DFT results

At the r²SCAN+U level, NaMoO2 (R-3m) shows a net magnetic moment of 0.00 μB/atom. At the r²SCAN level, In₃CuSi₂ (#2) shows a density of 5.76 g/cm³, an energy above competing phases of 67 meV/atom, a cohesive energy of 3.38 eV/atom and a states at Fermi level of 0.27 per eV per atom.